First-principles data

compound & symmetry & case & method & remark & bulk resistivity at room temperature [μΩ-cm] & experimental value \\
\hline
BaMg₂Si₂ & I4/mmm & - & DFT-r2SCAN & doubtful & 66.5 & - \\
Nb4GeSiN2 & P-6m2 & - & DFT-PBEsol & - & 28.4 & - \\
TaNb6Au & Pm-3 & - & DFT-r2SCAN & doubtful & 136.9 & - \\
ThSi2-type BaGe₂ & - & - & DFT-r2SCAN & - & 114.3 & - \\
ZrTaSi & I4/mmm & - & DFT-PBEsol & - & 17.7 & - \\
IrPt & I4₁/amd & - & DFT-r2SCAN & - & 8.0 & - \\
W₂RhC & P6₃/mmc & - & DFT-PBEsol & - & 22.1 & - \\
Nb2NiAl3 & P63/mmc & - & DFT-r2SCAN & - & 17.6 & - \\
bct In & - & ε_biax = -1.5% in the (100) plane & DFT-PBEsol & - & 6.8 & unstrained In (tetragonal, In type, I4/mmm): resistivity 8 μΩ cm \\
SrPtCu & P6̄m2 & - & DFT-r2SCAN & - & 7.1 & - \\
VNi₂Si₂ & P4/mbm & - & DFT-PBEsol & - & 41.5 & - \\
SrRuIrAs₂ & I4̄m2 & in the unit cell of BaRuIrAs₂ & DFT-PBEsol & - & 62.9 & - \\
VP & P6̄m2 & - & DFT-r2SCAN & - & 25.3 & - \\
WNb₂C₃ & Cm & - & DFT-PBEsol & - & 39.1 & - \\
V₂W₃N₅ & P6̄m2 & - & DFT-r2SCAN & - & 23.6 & - \\
V4B2SnGe & P-6m2 & - & DFT-r2SCAN & - & 31.6 & - \\
Zr₂AgIn & Pmmm & - & DFT-PBEsol & - & 20.7 & - \\
Ti₂Mo₂C₃ & I4/mmm & - & DFT-PBEsol & - & 35.2 & - \\
Sc₃YAl₈ & P3m1 & - & DFT-r2SCAN & - & 19.8 & - \\
MgPt₆Al & P4/mmm & - & DFT-PBEsol & - & 17.3 & - \\
W5Cu & P4/mmm & on the lattice of Nb5Cu & DFT-r2SCAN & - & 43.2 & - \\
ScZn2Ga & P4/mmm & - & DFT-r2SCAN & - & 16.2 & - \\
Zr2HfN3 & Immm & - & DFT-PBEsol & - & 12.2 & - \\
Zr₂CN & Pmma & - & DFT-r2SCAN & - & 43.0 & - \\